First-principles data

1. Si3Ge (space group P-4m2) in which Al replaces 3.12% of the Ge atoms (3.8×10²⁰ cm⁻³), ordered alloy, periodic array of neutral dopants, at the undoped r2SCAN lattice, no spin-orbit coupling: HSE06 on r2SCAN geometries (remark: not checked against measurements) free-hole-to-acceptor ratio p/NA 1, calculated band gap of the pristine host 0.905 eV
2. C2 on Al/Co-terminated CoAl(110): rev-vdW-DF2 (remark: the program warned about an electronic state) shortest C-Al distance (adsorbate C, surface Al) 1.93 Å, shortest C-Co distance (adsorbate C, surface Co) 2.07 Å, C–C bond length in the adsorbate 1.31 Å
3. monoclinic HfO2 (P21/c), complex of substitutional Al on the Hf site and substitutional N on the O site, in its lowest form at each charge: HSE06 (remark: the pair may not be bound; its two charges lie on unlike sites or axes; not checked against measurements) ε(+2/-2) − E_VBM at ΔV/V = -1.5% (hydrostatic) 2.428 eV, ε(+2/-2) − E_VBM at ΔV/V = +1.5% (hydrostatic) 2.425 eV, ε(+2/-2) − E_VBM at -2% biaxial (001) strain 2.388 eV, ε(+2/-2) − E_VBM at +2% biaxial (001) strain 2.479 eV, (+2/-2) charge transition level above the VBM at -1% strain under uniaxial stress along [100] 2.433 eV, (+2/-2) charge transition level above the VBM at +1% strain under uniaxial stress along [100] 2.409 eV
4. the reaction SiBrCl3* → SiBrCl2* + Cl* on Si-terminated Mo3Si(110): RPBE//rev-vdW-DF2 (remark: an adsorbed state has a lower form, perhaps behind a barrier; DFT didn't follow the whole path; the reactant is unbound in this method, so this means little) ETS − EIS, with the adsorbed reactant as initial state 0.44 eV
5. Σ99 (771)[1-10] symmetric tilt grain boundary in diamond-cubic C: PBEsol (remark: from thin grains and few k-points, so it can be tenths of an eV off; a lower structure may exist) highest occupied level relative to the bulk valence band maximum 0.00 eV, lowest unoccupied level relative to the bulk CBM -0.72 eV
6. the gas-phase dissociative ionization e⁻ + SiH2(NHtBu)2 → SiH2(NHtBu)⁺ + NHtBu + 2 e⁻: r2SCAN-D4//ωB97X-D3(BJ) (remark: not checked against measurements) reaction threshold energy from thermochemistry at 0 K 10.27 eV
7. the gas-phase reaction W(NtBu)2F2 → W(NtBu)2F + F: r2SCAN-D4//PBE0-D3(BJ) bond-breaking enthalpy at 298 K 577.1 kJ/mol
8. saddle point for the gas-phase WOF4 + Zn(C2H5)2 → WO(C2H5)F3 + Zn(C2H5)F ligand-exchange reaction, singlet path: ωB97X-V magnitude of the imaginary vibrational frequency 77 1/cm, additional inter-reactant F–Zn bond distance 2.22 Å, Mayer bond index of the additional F–Zn bond joining the two reactants 0.17, overall charge on the first reactant's atoms by Hirshfeld (stockholder) partitioning -0.20 e
9. wurtzite GaN (P63mc), Br on N's site, charge +2, no free-carrier scattering, 1e20 defects/cm³, averaged over directions: r2SCAN + T-matrix and Boltzmann transport (remark: this method missed its lab check on dopants that give free carriers; the defect's scattering is probably a little low) lattice thermal conductivity κL at 300 K including only the force-constant perturbation of the defect 125 W/(m·K)
10. Ge(100)-(2×1), with one H on each dimer atom, band of the umbrella of CH3 bonded to N (2 modes per cell) at the reacting site after the step Ge-H* + SiMe3(NMe2) → Ge-NMe2* + SiHMe3, 1.3 nm² cell: PBEsol (remark: not checked against measurements; the product may have lower forms; rough, from few k-points) integrated IR absorption intensity per cell, summed over both in-plane polarisations 17 km/mol
11. zinc-blende ZnS, H diffusing interstitially, path: the lowest for long-range travel, charge +1: PBEsol (remark: not checked against measurements) Em 0.47 eV, ΔVm (> 0 if the migration barrier rises under compression) -5.6 Å^3, lowest slope of migration energy vs. tensile biaxial strain in the (001) plane among hop orientations 2 meV/%, rate of change of the diffusion barrier with equibiaxial tensile strain in the (001) plane, highest value over orientations 60 meV/%, minimum strain derivative of the migration barrier over orientations, uniaxial stress along [110] (tensile strain positive) 1 meV/%, (∂Em/∂ε)_max over orientations, uniaxial stress along [110], tension positive 59 meV/%
12. the reaction Ta(HF)(NH)F* → Ta(NH)F* + HF* on N-terminated ε-TaN(10-11): r2SCAN+rVV10//rev-vdW-DF2 (remark: the same calculation in rev-vdW-DF2 missed its lab check; freeing the products takes more than this barrier; a reactant or product has no intact minimum) ETS − EIS, with the adsorbed reactant as initial state 0.47 eV
13. Al2 Cu1 (I4/mcm), substitutional Li on the Cu site, rich limits set by the pure elements or spontaneous vacancies, ignoring other compounds: RPBE on r2SCAN geometries (remark: not checked against measurements) dissolution energy of Li from bulk Li (Cu-rich) 0.58 eV, dissolution energy of Li from bulk Li (Al-rich) 0.13 eV
14. non-crystalline In-Zn oxide of metal composition In:Zn = 1:3, Zn atom (bonded to 4 O; 3.64 Å from the defect) at an O vacancy holding one H (charge -1; as H on metal; the missing O was bonded to 4 Zn; nearest metals Zn at 1.3 Å, Zn at 1.7 Å, Zn at 1.7 Å, Zn at 2.8 Å and In at 3.3 Å): HSE06 on r2SCAN geometries (remark: such values missed their lab check; a learned potential made the glass; it may ionize in a larger cell; metals trap two of the electrons, and in HSE06 such forms are almost never as stable as charge +1; includes a lasting rearrangement of the glass) ⁶⁷Zn C_Q 28.7 MHz
15. α-cristobalite SiO2(101) surface with 4.9 single silanol groups per nm², band of the bend of OH bonded to Si (mixed with the motion of the slab's own bonds; the higher in wavenumber of 2 such; 2 modes per cell) at the reacting site before the step O-H* + SiMe3Cl → O-SiMe2Cl* + CH4, 1.6 nm² cell: PBEsol (remark: such values missed their lab check in r2SCAN+rVV10) intensity-weighted band centre (harmonic) 991 1/cm
16. F/AlN(0001) at θ = 0.75 F per surface Al, C atom (in C2H6Al; bonded to 3 H and Al) of reacted AlMe2Cl (split into C2H6Al (on Al and F) and Cl (on Al)), coverage 1.00 per nm²: r2SCAN+rVV10 (remark: the slab has an unscreened polarization field; other products may be lower) C–H bond length 1.09 Å, C–Al bond length 1.90 Å, vertical offset Δz from the highest non-H atom of the pre-adsorption surface 2.7 Å
17. gas-phase reaction Si(OiPr)4 → SiH(OiPr)3 + Me2CO: transition-state theory on PBE0-D3(BJ) (remark: not checked against measurements) base-10 logarithm of the high-pressure limiting rate constant (in s⁻¹) at 200 °C -18.6, base-10 logarithm of the high-pressure limiting rate constant (in s⁻¹) at 300 °C -13.0, base-10 logarithm of the high-pressure limiting rate constant (in s⁻¹) at 400 °C -9.0
18. a free-standing (0001) film of 8 cation layers cut from α (corundum, R-3c) Al2O3, indexed on a 4.8 × 4.8 × 13.0 Å cell, with 1 NH3 taken up on each face per 20 Å² cell: r2SCAN+rVV10 (remark: not checked against measurements) average metal–NH3 bond length of surface μ_1-NH3 2.03 Å, mean Bader charge qB of surface NH3 ligands bound to 1 metal centre -0.01 e, mean d(M–O_3c) at the surface 1.81 Å, ⟨q_Bader⟩ of surface O_3c -1.65 e
19. non-crystalline Ga-Zn oxide of metal composition Ga:Zn = 1:1, Ga atom (bonded to 4 O; 2.67 Å from the defect) at an O vacancy (charge 0; the missing O was bonded to 2 Ga and 1 Zn; nearest metals Zn at 1.6 Å, Ga at 1.6 Å, Ga at 2.7 Å, Zn at 3.7 Å and Ga at 3.7 Å): r2SCAN (remark: not checked against measurements; a learned potential made the glass; with the core hole its sign may differ) initial-state contribution to the Ga 1s binding energy shift from the average over Ga atoms in the defect-free film 0.66 eV, initial-state ΔBE(Ga 1s) vs. the same atom without the defect 0.34 eV
20. gaseous CoS, name: cobalt monosulfide: B2GP-PLYP-D3(BJ)//ωB97X-D3(BJ) (remark: not checked against measurements) vertical ionization energy 7.84 eV, AIE 7.84 eV, vertical electron affinity 1.66 eV
21. the gas-phase reaction HfCl4 + SiF(OH)(OSiH3)2 → Hf(OSiF(OSiH3)2)Cl3 + HCl, second reactant: a molecular model of a silanol beside a fluoride; surface modeled: silica: transition-state theory with Eckart tunneling on r2SCAN-D4//ωB97X-D3(BJ) (remark: not checked against measurements; another of the model's groups binds in the highest saddle, which may lie too low; overstated, as the saddle lies below the reactants) log10(k∞/cm³ molecule⁻¹ s⁻¹) at 100 °C -15.3, log10(k∞/cm³ molecule⁻¹ s⁻¹) at 200 °C -15.6, log10(k∞/cm³ molecule⁻¹ s⁻¹) at 300 °C -15.7, log10(k∞/cm³ molecule⁻¹ s⁻¹) at 400 °C -15.8
22. reaction Ru(CH3)Cp(CO)2* → Ru(CH3)Cp(CO)* + CO* on Ru(0001): harmonic transition-state theory on rev-vdW-DF2 (remark: this method missed its lab check on barriers; the saddle has no imaginary mode on a rigid slab; it probably has a faster way to split) decadic logarithm of the forward rate coefficient in s⁻¹ at 200 °C 10.9, decadic logarithm of the forward rate coefficient in s⁻¹ at 300 °C 11.2, decadic logarithm of the forward rate coefficient in s⁻¹ at 400 °C 11.5, log10(k_rev/s⁻¹) at 300 °C, per site at unit coverages 5.5, log10 of the reactive sticking coefficient at 300 °C 0.0
23. gaseous SbMe⁻, doublet, anion of: methylantimony: ωB97X-D3(BJ) Sb–C interatomic distance 2.209 Å
24. free pair of neutral beryllium and oxygen atoms, lowest electronic state found, head-on collision, by centre-of-mass energy: scalar-relativistic r2SCAN (remark: not checked against measurements) apsis of the collision at 1 eV 0.987 Å, apsis of the collision at 3 eV 0.950 Å, apsis of the collision at 10 eV 0.862 Å, apsis of the collision at 30 eV 0.724 Å, apsis of the collision at 100 eV 0.500 Å, apsis of the collision at 300 eV 0.3168 Å